BaLa2MnN5 (I4/mcm)
functional: DFT (r2SCAN)
compression modulus: 119 GPa

Ca3Ga3Ni2 (Cmcm)
functional: DFT (r2SCAN)
compression modulus: 57 GPa

Ca2Co3N3Sr (Cmmm)
functional: DFT (r2SCAN)
compression modulus: 98 GPa

SrCa3BiTe3 (Pm-3m)
functional: DFT (r2SCAN)
compression modulus: 36 GPa